According to MACE-MPA-0 (machine-learned potential), magnesium cadmium oxide (MgCdO₂) (R3m) has a G_VRH of 31.37 GPa, an aggregate Young's modulus Y (VRH) of 84.85 GPa, a stiffness matrix element C11 of 142.2 GPa, a stiffness matrix element C12 of 64.33 GPa, a stiffness matrix element C13 of 65.17 GPa and a stiffness matrix element C33 of 197.8 GPa.